* LiMgAgSi (F4̄3m, No. 216), (110) slab: r2SCAN+rVV10 γ_surf 0.81 J/m^2
* MoRe₄N₃ (P6₃/mmc, No. 194), (0001) slab: DFT (r2SCAN) γ_surf 1.34 J/m^2
* MnFe₈Rh₃ (Pmmm, No. 47), (111) slab: DFT (r2SCAN) γ_surf 2.40 J/m^2
* MnBe₃ (Pm3̄m, No. 221), (211) slab: DFT (PBEsol) γ_surf 2.98 J/m^2
* CuNi₂O₄ (Fd3̄m, No. 227), (100) slab: DFT (r2SCAN) γ_surf 0.99 J/m^2
* Cs₂NaLiHfO₄ (P1̄, No. 2), (100) slab: DFT (r2SCAN) γ_surf 0.41 J/m^2
* Gd₄Al₄O₁₁ (Pm, No. 6), (010) slab: DFT (r2SCAN) γ_surf 1.62 J/m^2
* MgIn (Fd3̄m, No. 227), (110) slab: DFT (r2SCAN) γ_surf 0.58 J/m^2
* In2GeTe3 (Immm), (103) surface: DFT (r2SCAN) γ_surf 0.21 J/m^2
* CaCu6O8 (Fm-3m), (111) surface: DFT (r2SCAN) γ_surf 0.67 J/m^2
* ZnBe₂S₃ (Imm2, No. 44), (312) slab: DFT (r2SCAN) γ_surf 0.62 J/m^2
* HgSnS (P2₁/m, No. 11), (001) slab: r2SCAN+rVV10 γ_surf 0.27 J/m^2
* NF3 (R3m), (20-25) surface: r2SCAN+rVV10 γ_surf 0.07 J/m^2
* Ta3Ge (P42/n), (120) surface: DFT (PBEsol) γ_surf 2.54 J/m^2
* AlHF2 (C2/c), (100) surface: DFT (r2SCAN) γ_surf 0.70 J/m^2
* Cd4Te3Se (Pmm2), (122) surface: r2SCAN+rVV10 γ_surf 0.39 J/m^2